We ran HSE06 hybrid DFT on HfTaW2Si2 [Fmm2] and found that its electronic DOS in a window of about ±0.2 eV centered on the Fermi energy is 0.552 states/eV per atom. We ran DFT (PBEsol) on orthorhombic YSc₂PtGa₃Ge₂ [Amm2] and found that its lowest zone-centre optic mode frequency (negative when imaginary) is 80.67 cm^-1. When trigonal Hf₂TaSnS₈ [P3m1] is calculated with MS0, the electronic DOS in a window of about ±0.4 eV centered on the Fermi energy is 0.190 states/eV per atom. When orthorhombic FeRhAs₂ [Pmn2₁] is calculated with r2SCAN meta-GGA, the mean atomic volume is 14.4 Å^3/atom.